PbAuAsO4 (space group P2/c); DFT-r2SCAN; ΔE_hull 15 meV/atom; cohesive energy (E_coh) 4.06 eV/atom; density ρ 7.48 g/cm³; formation energy per atom including spin-orbit coupling -1.077 eV/atom
IrTe6Br3 (space group R-3c); r2SCAN+rVV10; ΔE_hull 0.0 meV/atom; cohesive energy (E_coh) 3.03 eV/atom; density ρ 6.42 g/cm³; formation energy per atom including spin-orbit coupling -0.304 eV/atom